At the r2SCAN+D3(BJ) level, an antimony atom occupying a tin lattice site (Sb_Sn) in trigonal ZrSnSSe3 (#156) (1 out of 4) shows a computed E_LUMO − E_HOMO of 0.000 eV.

According to PBE+D3, a neutral Sb-on-Te antisite (site 2 of 5) in BiSb3SeTe5 (Cm) (30-atom cell, from the pure elements) (remark: doubtful: it includes the strain energy of another functional's geometry) has an energy of formation of 0.6 eV.

According to DFT (LDA), a sheet of Cd2AsBr (R3m) (1 layer) has a computed band gap of 0.0 eV.

According to DFT-PBE, a (11-20)-oriented rhombohedral TaSiC2 surface (#160) (d_slab = 9.6 Å) has a workfunction of 4.0 eV.